Task: estimate the hybrid DFT (HSE06) result for LiAlS2 in P3m1.
Answer: ΔE_f -1.34 eV atom⁻¹

Task: estimate the SevenNet-0 (machine-learned potential) result for Pt3Se8 in R-3.
Answer: lowest zone-centre optic mode frequency (negative when imaginary) 31.98 cm⁻¹